First-principles data

Li₄O₂₂Ta₇Te in R-3, #148 by r2SCANh → magnetic moment per atom 0.0 Bohr magnetons per atom
CuHf₁₂Li₂₃O₃₆ in C2, #5 by r²SCAN → magnetic moment per atom 0.0 Bohr magnetons per atom
CrGaMoO₆ in P4₂nm, #102 by r2SCAN+U → magnetic moment per atom 0.0 Bohr magnetons per atom
hafnium oxysulfide (HfOS) in P2₁3, #198 by r2SCAN+rVV10 → magnetic moment per atom 0.0 Bohr magnetons per atom
GaNdO₄Sr in P2₁/c, #14 by r²SCAN (remark: 4f moments left out) → magnetic moment per atom 0.0 Bohr magnetons per atom
CoFePt₂ in P4/mmm, #123 by r²SCAN → magnetic moment per atom 1.5 Bohr magnetons per atom
H₂LaNa₃O₂ in Pmma, #51 by r²SCAN → magnetic moment per atom 0.0 Bohr magnetons per atom
ErNiSc in P-62m, #189 by r²SCAN (remark: 4f moments left out) → magnetic moment per atom 0.0 Bohr magnetons per atom